{"formula": "the gas-phase reaction HfCpCl3 → HfCpCl2 + Cl", "xc": "a collision-limit estimate on r2SCAN-D4//PBE0-D3(BJ) with Lindemann falloff", "remark": "not checked against measurements", "common logarithm of an upper bound to k in s⁻¹ at 300 °C, N2 bath gas at 100 Pa": -26.4}
{"formula": "the reaction cyclo[CCCHCHCH]* → cyclo[CCCCHCH]* + H* on Sc/Si-terminated ScSi(010) (axes c < a < b)", "xc": "harmonic transition-state theory on optB88-vdW//rev-vdW-DF2", "remark": "the same calculation in rev-vdW-DF2 missed its lab check on barriers; the barrier may be too low, as DFT didn't follow the whole path", "log₁₀ of the forward rate constant kf (s⁻¹) at 200 °C": -0.9, "log₁₀ of the forward rate constant kf (s⁻¹) at 300 °C": 1.5, "log₁₀ of the forward rate constant kf (s⁻¹) at 400 °C": 3.1, "log10 of the site-normalized backward rate constant in s⁻¹ at unit coverages, 300 °C": 2.2}
{"formula": "Cl substituting for Ni at the coincidence interface of Si-terminated NiSi2(111) with Ti-terminated TiN(111)", "case": "substituting on the most compressed Ni site, one solute atom per 0.88 nm², matched at 7:12 surface cells, rotated by 10.9°, TiN strained by -2.8% and -2.8%", "xc": "r2SCAN", "remark": "not checked against measurements; an idealized interface, with no sites tried inside the TiN; the solute relaxes over 1 Å off that site", "energy of the segregated solute minus that of the solute on a substitutional site in bulk NiSi2 [eV]": -2.87}
{"formula": "amorphous WO3 with 4.1 OH per nm² (a model of tungsten's native oxide)", "case": "reaction O-H* + HfCpCl3 → O-HfCl3* + CpH (HfCpCl3 = trichloro(cyclopentadienyl)hafnium), 1.46 nm² cell", "xc": "r2SCAN+rVV10", "remark": "one patch of a glass that a learned potential made", "length of the new Hf-O bond in the product [Å]": 2.20}